DFT results

r²SCAN-D4//PBE0-D3(BJ) gives the gas-phase reaction SnI4 + HF → SnFI3 + HI (remark: not checked against measurements) a ΔH_rxn at 298 K of 44.9 kJ/mol.

r²SCAN+rVV10//PBE0-D3(BJ) predicts that the gas-phase reaction WF5 → WF4 + F has a ΔrH(298 K) of 472.5 kJ/mol.

r²SCAN+rVV10//PBE0-D3(BJ) predicts that the gas-phase reaction Rh(MeCp)(chd) → Rh(cyclo[CH2CHCHCHCHCH])(MeCp) + H (chd: 1,3-cyclohexadiene) (remark: not checked against measurements) has a ΔrH(298 K) of 331.7 kJ/mol.

PBE0-D3(BJ)//ωB97X-D3(BJ) gives gas-phase abstraction from MoOCl₄ by CH₃ to form MoOCl₃ and CH₃Cl (remark: the same calculation in ωB97M-V missed its lab check on transition metals' reaction enthalpies) a ΔrH(298 K) of -149.3 kJ/mol.

r²SCAN-D4//PBE0-D3(BJ) gives the gas-phase reaction TaBr5 + H2 → TaHBr4 + HBr (remark: not checked against measurements) a ΔH_rxn at 298 K of 111.1 kJ/mol.

optB88-vdW//PBE0-D3(BJ) predicts that the gas-phase reaction Ti(N(CH3)2)2Cl2 → Ti(CH3NCH2)Cl2 + HN(CH3)2 (remark: not checked against measurements) has a ΔrH(298 K) of 226.0 kJ/mol.

r²SCAN+rVV10//PBE0-D3(BJ) gives the gas-phase reaction BHI2 → BHI + I (remark: not checked against measurements) a ΔrH(298 K) of 330.6 kJ/mol.

PW6B95-D3(BJ)//ωB97X-D3(BJ) gives the gas-phase silylation Si(CH3)3(N(CH3)2) + Si2H6 → CH3N(CH3)Si(CH3)2SiH3 + SiH3CH3 (remark: not checked against measurements) a ΔrH(298 K) of 8.6 kJ/mol.

ωB97M-V//PBE0-D3(BJ) gives the gas-phase reaction RhCl(PF3)2 + H2 → RhH(PF3)2 + HCl (remark: not checked against measurements) a ΔH_rxn at 298 K of 78.6 kJ/mol, a ΔGr at 298 K and 1 bar of 70 kJ/mol, a ΔGr at 500 K and 1 bar of 63 kJ/mol and a ΔGr at 700 K and 1 bar of 57 kJ/mol.

r²SCAN-D4//PBE0-D3(BJ) predicts that the gas-phase reaction CH3NC(CH3)NCH2 → CH3CNCH3 + CH2N (remark: not checked against measurements) has a ΔrH(298 K) of 288.7 kJ/mol.

r²SCAN-D4//PBE0-D3(BJ) gives the gas-phase reaction CH3CH2CH2CH3 → CH3CHCHCH3 + H2 (remark: not checked against measurements) a ΔrH(298 K) of 118.1 kJ/mol.

ωB97M-V//ωB97X-D3(BJ) predicts that the gas-phase reaction Si(CH3)2(N(CH3)2)2 + cyclo[CH2SiH2CH2SiH2] → Si(CH3)2(N(CH3)2)(CH2SiH2CH2SiH2N(CH3)2) (second reactant: a molecular model of a carbosilane ring of two Si; surface modeled: a low-k organosilicate) (remark: not checked against measurements) has a ΔrH(298 K) of -86.1 kJ/mol, a molar Gibbs energy change on reaction at 100 °C and a pressure of 1 bar of -22.7 kJ/mol, a molar Gibbs energy change on reaction at 200 °C and a pressure of 1 bar of -4.9 kJ/mol, a molar Gibbs energy change on reaction at 300 °C and a pressure of 1 bar of 12.9 kJ/mol and a molar Gibbs energy change on reaction at 400 °C and a pressure of 1 bar of 30.7 kJ/mol.

r²SCAN-D4//ωB97X-D3(BJ) predicts that the gas-phase ligand exchange Ga(CH3)3 + Al(C2H5)3 → Ga(C2H5)(CH3)2 + Al(C2H5)2(CH3) (remark: not checked against measurements) has a ΔrH(298 K) of -4.2 kJ/mol.

ωB97M-V//ωB97X-D3(BJ) predicts that gas-phase abstraction from WCl₅ by SiCl₃ to form WCl₄ and SiCl₄ (remark: this method missed its lab check on transition metals' reaction enthalpies; strong spin-orbit coupling is left out) has a ΔrH(298 K) of -218.1 kJ/mol, a molar Gibbs energy change on reaction at 100 °C and a pressure of 1 bar of -212.2 kJ/mol, a molar Gibbs energy change on reaction at 200 °C and a pressure of 1 bar of -210.2 kJ/mol, a molar Gibbs energy change on reaction at 300 °C and a pressure of 1 bar of -208.0 kJ/mol and a molar Gibbs energy change on reaction at 400 °C and a pressure of 1 bar of -205.8 kJ/mol.

ωB97M(2)//PBE0-D3(BJ) predicts that the gas-phase reaction InH2(NHMe) → InH + MeNH2 (remark: not checked against measurements) has a ΔH_rxn at 298 K of 25.8 kJ/mol.

PBE0-D3(BJ) predicts that the gas-phase reaction Ti(vinyl)(NMe2)3 → TiH(NMe2)3 + C2H2 (remark: not checked against measurements) has a ΔH_rxn at 298 K of 201.1 kJ/mol and a reaction entropy at 298 K and 1 bar of 134 J/(mol K).

r²SCAN-D4//PBE0-D3(BJ) gives the gas-phase reaction Al(CH3CH(CH2)CH3)I2 → AlHI2 + CH3C(CH2)CH3 (remark: the same calculation in ωB97M-V missed its lab check) a ΔrH(298 K) of 115.9 kJ/mol.

ωB97M-V//PBE0-D3(BJ) gives the gas-phase reaction HfBr4 + HF → HfFBr3 + HBr a ΔH_rxn at 298 K of -26.4 kJ/mol, a ΔGr at 298 K and 1 bar of -32 kJ/mol, a ΔGr at 500 K and 1 bar of -38 kJ/mol and a ΔGr at 700 K and 1 bar of -43 kJ/mol.

PBE0-D3(BJ) predicts that the gas-phase reaction SiH2I2 → SiH2I + I (remark: not checked against measurements) has a ΔrH(298 K) of 292.8 kJ/mol and a reaction entropy at 298 K and 1 bar of 137 J/(mol K).

r²SCAN-D4//PBE0-D3(BJ) predicts that the gas-phase reaction SnH3(SiH3) → SnH2 + SiH4 (remark: not checked against measurements) has a ΔH_rxn at 298 K of 109.9 kJ/mol.

ωB97M-V//ωB97X-D3(BJ) predicts that the gas-phase reaction MoO2Br2 + SiCl(OSiH3)3 → MoO2BrCl + SiBr(OSiH3)3 (second reactant: a molecular model of a chloride; surface modeled: silica) (remark: not checked against measurements) has a ΔrH(298 K) of 10.8 kJ/mol, a molar Gibbs energy change on reaction at 100 °C and a pressure of 1 bar of 11.9 kJ/mol, a molar Gibbs energy change on reaction at 200 °C and a pressure of 1 bar of 11.9 kJ/mol, a molar Gibbs energy change on reaction at 300 °C and a pressure of 1 bar of 11.9 kJ/mol and a molar Gibbs energy change on reaction at 400 °C and a pressure of 1 bar of 11.9 kJ/mol.

RPBE//PBE0-D3(BJ) predicts that the gas-phase reaction Zr(CH3O)(MeCp)2(CH3) → Zr(cyclo[C(CH2)CHCHCHCH])(MeCp)(CH3) + CH3OH (remark: not checked against measurements) has a ΔrH(298 K) of 180.1 kJ/mol.

PBE0-D3(BJ) gives the gas-phase reaction Sc(OtBu)3 + H2O → Sc(OH)(OtBu)2 + tBuOH (remark: not checked against measurements) a ΔH_rxn at 298 K of 11.4 kJ/mol and a reaction entropy at 298 K and 1 bar of 20 J/(mol K).

PW6B95-D3(BJ)//ωB97X-D3(BJ) predicts that the gas-phase formation of SiCl(CH₃)₃ and SiH₃Cl from SiH(CH₃)₃ and SiH₂Cl₂ via ligand exchange (remark: not checked against measurements) has a ΔrH(298 K) of -19.8 kJ/mol.

ωB97M-V//ωB97X-D3(BJ) predicts that the oxidative addition Co(CO)₂(NO)(g) + HI(g) → CoHI(CO)₂(NO)(g) (remark: this method missed its lab check on transition metals' reaction enthalpies; spin-contaminated; the path may end in a higher isomer of the product) has a ΔrH(298 K) of -60.5 kJ/mol, a molar Gibbs energy change on reaction at 100 °C and a pressure of 1 bar of -2.1 kJ/mol, a molar Gibbs energy change on reaction at 200 °C and a pressure of 1 bar of 14.1 kJ/mol, a molar Gibbs energy change on reaction at 300 °C and a pressure of 1 bar of 30.3 kJ/mol and a molar Gibbs energy change on reaction at 400 °C and a pressure of 1 bar of 46.5 kJ/mol.

ωB97M-V//PBE0-D3(BJ) predicts that the gas-phase reaction InMe2(dmp) + H2O → InMe(OH)(dmp) + CH4 (dmp: 3-dimethylaminopropyl) (remark: not checked against measurements) has a ΔH_rxn at 298 K of -72.2 kJ/mol, a ΔGr at 298 K and 1 bar of -69 kJ/mol, a ΔGr at 500 K and 1 bar of -66 kJ/mol and a ΔGr at 700 K and 1 bar of -63 kJ/mol.

ωB97M-V//ωB97X-D3(BJ) predicts that the gas-phase silylation Ti(N(CH3)2)3Cp + SiH4 → Ti(N(CH3)2)2(SiH3)Cp + HN(CH3)2 (remark: not checked against measurements) has a ΔrH(298 K) of 53.4 kJ/mol, a molar Gibbs energy change on reaction at 100 °C and a pressure of 1 bar of 42.1 kJ/mol, a molar Gibbs energy change on reaction at 200 °C and a pressure of 1 bar of 38.8 kJ/mol, a molar Gibbs energy change on reaction at 300 °C and a pressure of 1 bar of 35.5 kJ/mol and a molar Gibbs energy change on reaction at 400 °C and a pressure of 1 bar of 32.2 kJ/mol.

CCSD(T)//PBE0-D3(BJ) predicts that the gas-phase reaction SiHCl3 + HF → SiHFCl2 + HCl has a ΔH_rxn at 298 K of -51.6 kJ/mol.

PBE0-D3(BJ) predicts that the gas-phase reaction InCl2(NEt2) → InCl2(NHEt) + C2H4 (remark: not checked against measurements) has a ΔH_rxn at 298 K of 89.6 kJ/mol and a reaction entropy at 298 K and 1 bar of 165 J/(mol K).

ωB97M-V//ωB97X-D3(BJ) predicts that the gas-phase reaction SiCl(CH3)3 + Si(O)(OSiH3)3 → SiCl(CH2)(CH3)2 + Si(OH)(OSiH3)3 (second reactant: a molecular model of a non-bridging oxygen, which is an Si-O radical; surface modeled: silica) (remark: not checked against measurements) has a ΔrH(298 K) of -81.3 kJ/mol, a molar Gibbs energy change on reaction at 100 °C and a pressure of 1 bar of -84.6 kJ/mol, a molar Gibbs energy change on reaction at 200 °C and a pressure of 1 bar of -85.9 kJ/mol, a molar Gibbs energy change on reaction at 300 °C and a pressure of 1 bar of -87.4 kJ/mol and a molar Gibbs energy change on reaction at 400 °C and a pressure of 1 bar of -89.0 kJ/mol.

CCSD(T)//PBE0-D3(BJ) predicts that the gas-phase reaction Al(N(CH3)2)2(CH3) → AlH(N(CH3)2)(CH3) + CH3NCH2 (remark: the same calculation in ωB97M-V missed its lab check) has a ΔrH(298 K) of 164.8 kJ/mol.

ωB97M(2)//PBE0-D3(BJ) gives the gas-phase reaction SiH3CH2CHCH2 → CH2CHCH2 + SiH3 a ΔrH(298 K) of 307.0 kJ/mol.